Calculated properties

crystal, case, theory, remark, Δ_rH(298 K) [kJ/mol]
gas-phase reaction Hf(CH3)2Cp2 + C6H5OH → Hf(OC6H5)(CH3)2Cp + CpH, "second reactant: a molecular model of a phenolic hydroxyl; surface modeled: an oxidised carbon mask, or a resist", r²SCAN-D4//ωB97X-D3(BJ), not checked against measurements, -0.3